[r²SCAN+D3(BJ)] calcium zinc silicide CaZnSi (P4/nmm, no. 129): formation energy = -0.5 eV/atom
[PET-MAD-S 1.6 (machine-learned potential)] intermetallic ZrTaSn (P4/nmm, no. 129): formation energy = -0.4 eV/atom
[DFT-HSE06] Cd3O2S2Zn (C2, no. 5): formation energy = -0.9 eV/atom
[PET-OMat-S (machine-learned potential)] Cs4TlI5 (I4): formation energy = -1.5 eV/atom
[DFT-HSE06] Mg2Hg2S3Se (R3m): formation energy = -0.9 eV/atom
[DFT-HSE06] lithium copper aluminum oxide LiCuAl2O4 (R-3m, no. 166), 2 + 2 superlattice: formation energy = -2.4 eV/atom
[SevenNet-l3i5 (machine-learned potential)] AsInO2 (R-3m, no. 166): formation energy = -1.0 eV/atom
[SCAN] intermetallic LiTaRuPb (F-43m, no. 216): formation energy = -0.1 eV/atom
[rVV10] Br2HgI2Pb (C2/m, no. 12): formation energy = -0.8 eV/atom
[r²SCAN+rVV10] Se4Sn3Te2 (P-3m1, no. 164): formation energy = -0.3 eV/atom
[DFT-HSE06] MgRuGa (I4mm): formation energy = -0.3 eV/atom
[vdW-DF3-opt1] intermetallic RuRhPt4Al6 (I4/mmm, no. 139): formation energy = -0.9 eV/atom
[PET-OMat-S (machine-learned potential)] BiIn4N2P (P3m1, no. 156): formation energy = 0.1 eV/atom
[LAK] Ag2Ga2Se3Te (C2) (remark: doubtful: it includes the strain energy of another functional's geometry): formation energy = -0.5 eV/atom
[DFT-r2SCAN] AsGa6N2Sb3 (P1, no. 1): formation energy = -0.1 eV/atom
[rev-vdW-DF2] lanthanum silicide LaSi3 (Pmmn, no. 59) (remark: doubtful: it includes the strain energy of another functional's geometry): formation energy = -0.3 eV/atom